{"formula": "low-density amorphous structure of InGaZnO4 at 5.24 grams per cubic centimetre", "case": "Zn atom (bonded to 4 O; 3.73 Å from the defect) at an O vacancy (charge 0; the missing O was bonded to 2 In and 1 Ga; nearest metals In at 2.4 Å, In at 2.5 Å, Ga at 3.1 Å, Ga at 3.4 Å and In at 3.5 Å)", "xc": "LAK on r2SCAN geometries", "remark": "such values missed their lab check; a learned potential made the glass", "⁶⁷Zn NQCC (C_Q) [MHz]": 30.0}